Sc₂AsSe (space group No. 194), substitutional molybdenum impurity at the scandium site, 1 out of 16 / HSE06 / mean density of states in a window of roughly ±0.4 eV centred on E_F 0.295 states/eV per atom
PtTe₅(100) surface (space group No. 10), slab thickness = 15.3 Å / HISS (remark: doubtful) / mean density of states in a window of roughly ±0.2 eV centred on E_F 0.364 states/eV per atom
Sc₅As₄Se (space group No. 71) / LDA / mean density of states in a window of roughly ±0.4 eV centred on E_F 0.241 states/eV per atom
Ta3Nb4C7 (space group R-3m), P substituting for C (site 2 of 4), 4.76% P / r2SCAN / cell parameter a 3.187 Å / c 54.64 Å / average nearest-neighbor distance at the 6-coordinate dopant site 2.459 Å / lattice volume change on a per-atom basis 2.263 %
MgYCu (space group No. 189) / OFR2 / heat of formation -0.22 eV/atom
BaCaZn, (100) slab, around 14 Å in thickness, indices relative to the ordered structure's axes, outermost Ca exchanged for Sr / HISS+SOC / work function Φ 2.70 eV
CdI2-type SiS2 (space group P-3m1), sheet, 1 layer / HSE06+D3 / cleavage energy 0.25 J/m²
H₄MnPO₅F (space group No. 2), neutral hydrogen vacancy (site 4 of 4), 24 atoms/cell / HSE06 / theoretical energy gap between occupied and unoccupied states 2.283 eV / net magnetic moment of the simulation cell (spin only) 9 μB / maximum site-projected spin moment 4.441 μB
TaNb₂C₃ (space group No. 12), substitutional silicon impurity at the carbon site (site 1 of 2), 1 out of 18 / MACE-MPA-0 (machine-learned potential) / substitution energy E_sub 2.32 eV
GaSe, atomically thin sheet / r2SCAN / E_vac − E_CBM 3.58 eV
La₈P₄Se₃ (space group No. 12) / HSEsol / mean density of states in a window of roughly ±0.4 eV centred on E_F 0.436 states/eV per atom
NaLi₃Mn₂Br₄Cl₄ (space group No. 6) / r2SCAN / mean interatomic distance between lithium and its 6 nearest neighbouring atoms 2.686 Å / mean interatomic distance between sodium and its 6 nearest neighbouring atoms 2.835 Å
AlB₂N₃ (space group No. 6), neutral nitrogen vacancy (site 2 of 6), 48-atom supercell, referenced to the pure elements / LDA (remark: doubtful: it includes the strain energy of another functional's geometry) / energy of formation 6.15 eV
CsLiMgS2 (space group I-4m2), (100) surface, 4.2 Å film / SCAN+rVV10 / theoretical E_g 3.39 eV
Ag₄Cu₃Al (space group No. 160) / PBEsol / B_0 128 GPa
Zr4NbAu3 (space group P4/mmm), In substituting for Au (8-fold site), 1 in 12 / r2SCAN / mean density of states in a window of roughly ±0.4 eV centred on E_F 1.037 states/eV per atom